First-principles data

Formula, Space group, System, Theory, Remark, Result, expt.
Ag2SiSe3, P21/c, -, a fit to the RPA's screening (on r²SCAN's bands), -, screening parameter μ 1.22 Å⁻¹, -
Ga2GeI8, No. 12, -, r²SCAN+rVV10, -, formation energy from the elements -0.47 eV per atom, -
YNiGa, No. 62, -, r²SCAN, -, formation energy from the elements -0.66 eV per atom, -
2H-NbS2, P63/mmc, -, rev-vdW-DF2, -, crystal density 4.45 g/cc; decomposition energy (negative if stable) 13 meV atom⁻¹; N(EF) 0.96 per eV per atom, density 4.41 g/cm³ (hexagonal)
Sn7VO16, R-3, -, r²SCANh, -, average volume per atom 10.7 Å3/atom, -
V2O3(OH)2, No. 12, -, r²SCAN+U+rVV10, -, crystal density 3.58 g/cc; decomposition energy (negative if stable) 46 meV atom⁻¹, -
DyTh2, P-3m1, interstitial H, r²SCAN, 4f moments left out, binding energy of a single interstitial H atom 0.84 eV; volume change on inserting one H atom 7.4 Å^3; difference in total cell magnetic moment (with minus without one interstitial H atom) 0.00 μB, -
(011) double perovskite LiLa2RuO6 surface, -, -, r²SCAN, may be polar, surface energy 1.12 J m-2, -
GeSiS4, I-4, -, G₀W₀@r²SCAN (with r²SCAN's spin-orbit coupling added), -, computed spin-orbit-corrected G0W0 minimum direct gap 4.36 eV; computed difference between the direct and fundamental band gaps (G0W0+SOC) 0.33 eV, -
CsTe4Se2, No. 1, -, r²SCAN+rVV10, -, magnetic moment per atom 0.00 μ_B/atom, -
(101) Pd2Tl surface, No. 62, -, r²SCAN, -, electron work function 4.28 eV, -
NiIn8As7S32, C2, -, r²SCAN+rVV10, -, bulk elastic modulus 24 GPa, -